## a-HfO2 with 6.7 F/nm², reaction Hf(OCH3)* + F* + CH3OH(g) → Hf(OCH3)2* + HF(g) at a top Hf atom (originally bonded to 5 F and 1 O), 1.19 nm² cell
r²SCAN+rVV10 results
remark: not checked against measurements; one patch of a glass that a learned potential made; the surface is metastable, as it has a lower form
ligand uptake energy (negative = exothermic): 0.06 eV

## niobium metal [Im-3m], in shear on (123) along [-1-11], other stresses relaxed
r2SCAN meta-GGA results
remark: the structure may change to another form before the highest stress
τ_true at shear strain γ = 17.5%: 5.81 GPa
τ_true at shear strain γ = 21%: 6.19 GPa
τ_true at shear strain γ = 22.8%: 6.04 GPa
τ_true at shear strain γ = 24.5%: 5.57 GPa

## InGaZnO4 (amorphous, low density, 5.24 g/cm³), O atom (bonded to 1 In and 3 Zn at 1.88 to 2.20 Å), defect-free, quenched sample 3
r²SCAN with semicore states results
remark: such values missed their lab check; a learned potential made the glass
NQCC C_Q for ¹⁷O: -2.61 MHz

## F replacing one Si atom at a depth of 3.5 Å in Ni-terminated δ-Ni2Si(100), axes b < a < c
r²SCAN+rVV10 on rescaled rev-vdW-DF2 geometries results
remark: the same calculation in rev-vdW-DF2 missed its lab check on pure metals; the clean slab may be magnetic
F-for-Si substitutional energy with μ(F) = E(HF, gas) − ½E(H2, gas) and μ(Si) = E(solid Si) per atom: 4.05 eV

## ditungsten nitride [I41/amd], random distribution of tungsten vacancies, 12.0 per 100 lattice sites, or 18% of the W sites
DFT (PBEsol) results
typical N–N NN distance: 2.79 angstrom
typical interatomic distance from nitrogen to the closest tungsten atom: 2.04 angstrom
typical W–W NN distance: 2.68 angstrom

## the reaction Ru(EtCp)(dmpd)* + O* → Ru(EtCp)* + CH3C(CH2)CHC(CH3)CH2O* on Ru(0001), dmpd: 2,4-dimethylpentadienyl
harmonic transition-state theory on rev-vdW-DF2 results
remark: this method missed its lab check on barriers; an adsorbed state has a lower form, perhaps behind a barrier; the path may rise further; a lower path, on which other bonds change too, may exist; only an estimate, as no saddle converged
log₁₀(k_1/s⁻¹), forward step, per site with θ = 1 for each adsorbed reactant, T = 200 °C: -0.6
log₁₀(k_1/s⁻¹), forward step, per site with θ = 1 for each adsorbed reactant, T = 300 °C: 1.6
log₁₀(k_1/s⁻¹), forward step, per site with θ = 1 for each adsorbed reactant, T = 400 °C: 3.2

## self-trapped hole center in the peroxide configuration (q = +2) in amorphous In-Ga-Zn oxide (1:2:1 cation ratio), on atoms within a few Å of an O site at the top of the valence band, originally bonded to Ga at 1.88 Å, Zn at 1.95 Å, Zn at 2.00 Å, Zn at 2.08 Å
r2SCAN meta-GGA results
remark: a learned potential made the glass; not checked against measurements, and a related check on crystals missed; a single hole may be bound too weakly; one site in one model; includes a lasting rearrangement of the glass; a lower form of another sort isn't counted
charge-state transition level (2+/+) under the CBM: 1.28 eV
charge-state transition level (2+/+) referenced to the VBM: 0.21 eV

## adlayer of 1,5-cyclooctadiene on the Rh(211) surface, 1.07 nm² cell, cod: 1,5-cyclooctadiene
RPBE//rev-vdW-DF2 results
remark: not checked against measurements; a forced packing, past saturation
average E_ads at 3.7 adsorbates/nm², negative for exothermic adsorption: 1.30 eV

## a-In–Ga–Zn–O with cation ratio In:Ga:Zn = 4:2:3, O atom (bonded to 1 In, 2 Ga and 1 Zn; 3.18 Å from the defect) at an O vacancy holding two H (charge +2; as one H on metal and a hydroxyl; the missing O was bonded to 3 In; nearest metals In at 2.0 Å, In at 2.2 Å, In at 2.2 Å, Ga at 3.0 Å and Zn at 3.1 Å)
r2SCAN meta-GGA results
remark: such values missed their lab check; a learned potential made the glass
NQCC C_Q for ¹⁷O: -1.71 MHz
quadrupolar asymmetry parameter η_Q: 0.67

## lithium tantalate [R3c], LiNbO3-type structure, in shear on (0001) along [2-1-10], other stresses relaxed
r2SCAN meta-GGA results
relative change in shear-plane spacing at 15.8% shear strain: 2.2 %
relative change in shear-plane spacing at 17.5% shear strain: 2.9 %

## silicon substituted on the hafnium site at the 180° domain wall on (110) in ferroelectric Pca2_1 Hf0.5Zr0.5O2, with the tetragonal pattern reversed and the polar layers in register, cations ordered in planes that alternate along c, charge 0, defect at (0, 0, 0) of the non-polar parent's cell, one defect per 74 Å² of wall
PBEsol on r²SCAN+rVV10 geometries results
remark: not checked against measurements; the wall is held partway through a step, so it depends on the defects' spacing
defect–domain-wall binding energy (positive = attractive): 0.339 eV

## one Pt atom on free-standing monolayer h-BN with a single B vacancy, at 6% biaxial tension, at the transition state for passing through
r²SCAN+rVV10 results
out-of-plane distance from the centre plane of the sheet: 0.00 angstrom
Pt Bader charge: 0.83 e
Hirshfeld magnetic moment of Pt: 0.50 μ_B
spin moment of the whole cell (N↑ − N↓): 1 μ_B
d_min(Pt–N): 1.91 angstrom
E_def(sheet): 0.43 eV

## LuNiGe [Pnma], r2SCAN structure, axes b < a < c
r²SCAN with spin–orbit coupling results
resistivity–mean free path product for transport along a, constant-λ approximation: 20.0 ×10⁻¹⁶ Ω m²
product of bulk resistivity and electron mean free path for current along b, with constant mean free path: 10.5 ×10⁻¹⁶ Ω m²
product of bulk resistivity and electron mean free path for current along c, with constant mean free path: 25.4 ×10⁻¹⁶ Ω m²
ρλ product (constant mean free path, from the direction-averaged conductivity): 16.3 ×10⁻¹⁶ Ω m²

## β-Si3N4(0001) surface terminated with 6.0 NH2 and 6.0 NH per nm², band of the symmetric N-H stretch of NH2 bonded to Mo (one mode per cell) at the reacting site after the step N-MoF5* + NH3 → N-MoF4(NH2)* + HF (earlier: MoF6 binds at N-H and loses F as HF; one surface proton had also moved), 1.5 nm² cell
DFT (PBEsol) results
remark: the product may have lower forms
average length of the bonds undergoing the stretching vibration: 1.022 angstrom

## atomic hydrogen adsorbed on the Si-terminated (112) surface of tetragonal MoSi2 with 14.5 preadsorbed silicon atoms per nm², 1.24 nm² cell
optB88-vdW//rev-vdW-DF2 results
remark: the same calculation in rev-vdW-DF2 missed its lab check on clean surfaces; the layer is metastable
ΔE_f (vs. H2(g)): -0.77 eV
change in adsorption energy relative to the clean surface (positive = weaker binding): -0.23 eV

## SiO2(101) (α-cristobalite, single SiOH: 4.9 nm⁻²), O atom (in Cl3H2HfO3Si; bonded to H and Si; accepting an H bond from O, donating an H bond to O; one of 2 alike) of the adsorbed product of the step Si-O-H* + HfCl4 → Si-O-HfCl3* + HCl (earlier: SiCl4 binds at O-H and loses Cl as HCl, then H2O replaces the grafted group's Cl with OH, releasing HCl (three times)), coverage 0.61 per nm²
PBEsol ΔSCF on r²SCAN+rVV10 geometries results
remark: not checked against measurements; the product may have lower forms
oxygen 1s core-electron binding energy shift (ΔCEBE) from O bonded to 2 H in gaseous H2O: -1.97 eV